Within r2SCAN+rVV10, K2PbH2S3 (Cm, no. 8) is found to have a ΔE_f of -0.79 eV/atom. Within r2SCAN, lithium metathiogermanate (Cmc21, no. 36) is found to have a ΔE_f of -1.03 eV/atom.